First-principles data

otherwise chlorine-covered silicon (001)-(2×1) surface, reaction GeH4(g) → GeH3* + H* (dissociative adsorption) at the two atoms of one dimer (bare Si and bare Si), 2.36 nm² supercell; r2SCAN+rVV10; zero-point energy correction to the activation energy from the adsorbed state: -0.03 eV; zero-point vibrational energy (ZPVE) correction to the TS energy, relative to the separated reactants: 0.01 eV; ΔZPE_ads before reaction: 0.04 eV; zero-point energy correction to the reaction energy from the separated reactants to the product: 0.07 eV
amorphous SiO₂ (4.1 OH/nm²), etch step (*O)3Si(OH) + HF(g) + H2O(g) → (*O)3SiF + H2O(g) + H2O(g) (HF replacing OH, with H2O as the proton's relay), starting geometry around one Si atom: Si-O bonds of 1.60, 1.63, 1.64 and 1.64 Å, in a cell of 1.45 nm²; r2SCAN+rVV10 (remark: one patch of a glass that a learned potential made; one site of one small amorphous model; the surface is metastable, as it has a lower form); zero-point correction to the activation barrier from the adsorbed state: 0.01 eV; ZPE correction to ETS (referenced to separated reactants): 0.22 eV; ZPE correction to ΔE_coads of both molecules before reaction: 0.21 eV; ZPVE correction to ΔE_rxn (separated products relative to separated reactants): 0.02 eV